Simulation summary

At the MACE-MPA-0 (machine-learned potential) level, a (112̄0)-oriented Al1 As1 In1 Sb1 surface (space group R3m, no. 160) (5.9 Å thick film) shows a surface formation energy of 0.38 J m⁻².
At the PBE level, a (112̄0)-oriented ordered TlCl₀.₅Br₀.₅ surface (space group R3̄m, no. 166) (9.1 Å thick film) (remark: doubtful: it includes the strain energy of another functional's geometry) shows a surface formation energy of 0.09 J m⁻².
At the PET-OMat-S (machine-learned potential) level, a (110)-oriented Fe1 Pd1 V2 surface (space group P4/mmm, no. 123) (5.7 Å thick film) shows a surface formation energy of 2.29 J m⁻².
At the SevenNet-l3i5 (machine-learned potential) level, a (110)-oriented bcc Fe surface (space group Im3̄m, no. 229) (5.9 Å thick film) shows a surface formation energy of 2.26 J m⁻². Experimentally, Fe (Im-3m) has a mean surface energy of 1.95 J/m².